DFT results

With r²SCAN, we obtain for the (10-11) surface of MgFe6Ge6 (space group No. 191) (t_film = 11.3 Å) (remark: doubtful) a work function of 4.51 eV.